| compound | case | method | remark | result |
|---|---|---|---|---|
| GaF<sub>3</sub>(01-12) surface at a six-coordinate site | reaction Ga* + 3 F* + 2 CH4(g) → Ga vacancy + GaF(CH3)2(g) + 2 HF(g) at a top Ga atom (originally bonded to 6 F), surface unit cell of 2.01 nm² | r2SCAN+rVV10 | this method missed its lab check on which materials etch | overall reaction energy per atom removed 6.29 eV |
| m-HfO<sub>2</sub> | defect pair of a C substitutional on O and a H interstitial defect, O site type: 4 × Hf at mean 2.20 Å, spin polarization 1 μB at q = -2 and 0 μB at q = -3 | r²SCAN | one charge is never the lowest (negative U); the pair isn't bound at some charges; the host also self-traps holes; such energies were too low in their lab check | vertical emission energy if radiative (hole capture at charge -3) 1.55 eV; vertical photoionization energy (hole release from charge -2) 3.37 eV |
| gaseous Sn(hmds) | name: (bis(trimethylsilyl)amido)tin | ωB97M-V//ωB97X-D3(BJ) | - | Sn 5p share of the extra electron's orbital in the relaxed anion 93 %; N 2p share of the extra electron's orbital in the relaxed anion 5 %; root-mean-square radius of the extra electron's orbital in the relaxed anion 2.2 Å |
| transition state in the aqueous cleavage of the Sn-O bond of Sn(CH3)(OH)2-OSn(OH)2CH3 (a cluster model of a tin-oxo resist) by water | 3 further explicit waters, in pure water, hydrolysis; at this point: Sn-O breaks | B3LYP-D4/C-PCM | - | Sn-O distance (bond to the leaving group) 2.846 Å; magnitude of the imaginary frequency 93 cm-1 |